First-principles data

Calculations on the (001) surface of HfTaAg [P4/nmm] (9.6 Å film) with HSE06 hybrid DFT (remark: doubtful: it includes the strain energy of another functional's geometry) yield a surface formation energy of 3.5 J m⁻². Calculations on the (100) facet of intermetallic NiAgCu2 [I4/mmm, #139] (3.7 Å film) with DFT-LDA (remark: doubtful: it includes the strain energy of another functional's geometry) yield a surface formation energy of 1.8 J m⁻². Calculations on the (100) surface of KScRu2O6 [Imm2] (5.6 Å film) with BEEF-vdW (remark: doubtful: it includes the strain energy of another functional's geometry) yield a surface formation energy of 0.7 J m⁻². Calculations on the (11-20) facet of magnesium lead tin sulfide MgPb2Sn2S5 [R3m, #160] (8.0 Å film) with DFT (PBEsol) yield a surface formation energy of 0.3 J m⁻². Calculations on the (11-20) facet of magnesium mercury sulfide MgHgS2 [R-3m, #166] (5.9 Å film) with r2SCAN meta-GGA yield a surface formation energy of 0.4 J m⁻². With DFT-LDA, we obtain for the (100) facet of intermetallic Y3Sn7 [Cmmm, #65] (6.5 Å film) (remark: doubtful: it includes the strain energy of another functional's geometry) a surface formation energy of 1.1 J m⁻². With r2SCAN meta-GGA, we obtain for the (100) surface of Co8Pt3 [C2/m] (11.7 Å film) a surface formation energy of 2.4 J m⁻². Calculations on the (11-20) facet of Al4InAsSb4 [R3m, #160] (8.7 Å film) with DFT-LDA (remark: doubtful: it includes the strain energy of another functional's geometry) yield a surface formation energy of 0.6 J m⁻². With WC, we obtain for the (100) facet of intermetallic Sc4Zr5 [I4/mmm, #139] (9.5 Å film) (remark: doubtful: it includes the strain energy of another functional's geometry) a surface formation energy of 1.7 J m⁻². Calculations on the (110) facet of intermetallic Ta3NbMo2 [P4/mmm, #123] (9.1 Å film) with HSE06 hybrid DFT (remark: doubtful: it includes the strain energy of another functional's geometry) yield a surface formation energy of 2.7 J m⁻². Calculations on the (311) facet of intermetallic Pt3Al [Pm-3m, #221] (7.0 Å film) with r2SCAN meta-GGA yield a surface formation energy of 2.0 J m⁻². With r2SCAN meta-GGA, we obtain for the (100) facet of Rh2O3(II)-type Fe2O3 (3.4 Å film) a surface formation energy of 1.0 J m⁻². In experiments on Fe2O3 (R-3c), the mean surface energy is 1.357 J/m². Calculations on the (11-20) facet of Sc2SbS [R3m, #160] (3.7 Å film) with HSE06 hybrid DFT (remark: doubtful: it includes the strain energy of another functional's geometry) yield a surface formation energy of 0.7 J m⁻². With r2SCAN meta-GGA, we obtain for the (11-20) facet of rhombohedral BiBaO3 [R-3, #148] (12.4 Å film) a surface formation energy of 0.6 J m⁻². With r2SCAN meta-GGA, we obtain for the (001) surface of Ti6AuGa5 [Immm] (17.7 Å film) a surface formation energy of 1.6 J m⁻². Calculations on the (100) facet of Y5CS5 [C2/m, #12] (17.2 Å film) with SevenNet-0 (machine-learned potential) yield a surface formation energy of 1.1 J m⁻².